{"compound": "potassium copper selenide (KCuSe4)", "space_group": "P212121", "system": "(0 1 2)-oriented surface", "method": "r2SCAN+rVV10", "surface energy σ [J m-2]": 0.3}
{"compound": "silver indium molybdenum oxide (AgInMo2O8)", "space_group": "C2/c", "method": "HSE", "enthalpy of formation [eV atom⁻¹]": -1.7}
{"compound": "sodium calcium platinum germanide (NaCaPt2Ge)", "space_group": "Cc", "method": "r²SCAN", "density [g cm⁻³]": 8.56, "formation energy with respect to competing phases [meV per atom]": -20, "cohesive energy (E_coh) [eV atom⁻¹]": 4.48, "density of states at the Fermi level [per eV per atom]": 0.22}
{"compound": "calcium lead sulfide (Ca3PbS4)", "space_group": "Pmmm", "method": "HSE", "calculated band gap [eV]": 2.6}